With PET-MAD-S 1.6+D3(BJ) (machine-learned potential), we obtain for CaPS3 in R-3 a formation energy per atom of -1.3 eV atom⁻¹.
With PET-OMAD-S (machine-learned potential), we obtain for Cd3HgS4 in Pmn21 a formation energy per atom of -0.5 eV atom⁻¹.
With rev-vdW-DF2, we obtain for ScBi3Se4TeS in Cm a formation energy per atom of -0.7 eV atom⁻¹.
Calculations on orthorhombic MgAg₂GeS₄ in Pmn2₁ with PBEsol+D3 (remark: doubtful: it includes the strain energy of another functional's geometry) yield a formation energy per atom of -0.6 eV atom⁻¹.
With rVV10, we obtain for marcasite FeS₂ in Pnnm (remark: doubtful: it includes the strain energy of another functional's geometry) a formation energy per atom of -0.6 eV atom⁻¹. As measured, it has a formation enthalpy of -169.4 kJ/mol (marcasite, 298 K).
Calculations on orthorhombic Ca₂Ni₄Al₃Ga in C222 with r²SCAN (remark: doubtful: it includes the strain energy of another functional's geometry) yield a formation energy per atom of -0.4 eV atom⁻¹.
Calculations on a 2D form of tetragonal Ta₂S in P4/nmm (1-layer slab) with rVV10 yield a formation energy per atom of -0.5 eV atom⁻¹.
With vdW-DF2, we obtain for monoclinic WO₃ in P2₁/c (remark: doubtful: it includes the strain energy of another functional's geometry) a formation energy per atom of -2.5 eV atom⁻¹. As measured, it has a formation enthalpy of -201.45 kcal/mol (298 K, yellow form).
Calculations on tetragonal V₃CrPt₄ in I4/mmm with RPA@PBEsol (remark: doubtful: it includes the strain energy of another functional's geometry) yield a formation energy per atom of -0.5 eV atom⁻¹.
Calculations on tetragonal Rb₂TiBrCl₅ in I4mm with PBEsol yield a formation energy per atom of -1.9 eV atom⁻¹.
With r²SCAN, we obtain for monoclinic VB₃ in C2/m a formation energy per atom of -0.5 eV atom⁻¹.
With HSE06, we obtain for monoclinic Al₃In₅P₂Sb₆ in Pm (remark: doubtful: it includes the strain energy of another functional's geometry) a formation energy per atom of -0.2 eV atom⁻¹.
With PBEsol, we obtain for orthorhombic ScZr₂Bi in Cmcm a formation energy per atom of -0.4 eV atom⁻¹.
Calculations on monoclinic LaSeS in Cm with PBEsol yield a formation energy per atom of -1.8 eV atom⁻¹.
Calculations on tetragonal Ag₁₂InSn₂ in I4/m with SCAN+rVV10 (remark: doubtful: it includes the strain energy of another functional's geometry) yield a formation energy per atom of 0.0 eV atom⁻¹.
With SOGGA11, we obtain for orthorhombic Mg₂Cd₂S₃Se in Pmmm a formation energy per atom of -0.9 eV atom⁻¹.
Calculations on trigonal RaIrPtSe₆ in P312 with HSE06 (remark: doubtful: it includes the strain energy of another functional's geometry) yield a formation energy per atom of -0.5 eV atom⁻¹.
With PBEsol, we obtain for Rb2TeBr2Cl2I2 in C2/m a formation energy per atom of -1.2 eV atom⁻¹.
Calculations on orthorhombic Hg₂ZnS₃ in Cmc2₁ with PET-OMat-S (machine-learned potential) yield a formation energy per atom of -0.3 eV atom⁻¹.
With HSE06, we obtain for cubic LaYInGa in F4̄3m (remark: doubtful: it includes the strain energy of another functional's geometry) a formation energy per atom of -0.6 eV atom⁻¹.
With BEEF-vdW, we obtain for monoclinic La₃Co₂Ge₄ in C2/m (remark: doubtful: it includes the strain energy of another functional's geometry) a formation energy per atom of -0.6 eV atom⁻¹.
Calculations on rhombohedral HgZn₃Se₂Te₂ in R3m with AM05 (remark: doubtful: it includes the strain energy of another functional's geometry) yield a formation energy per atom of -0.4 eV atom⁻¹.
Calculations on a 2D form of monoclinic NbFe₂Te₃ in P2₁/m (1-layer slab) with HSE06 (remark: doubtful: it includes the strain energy of another functional's geometry) yield a formation energy per atom of -0.3 eV atom⁻¹.
With PBEsol, we obtain for monoclinic Nb₂AsP in C2 a formation energy per atom of -0.9 eV atom⁻¹.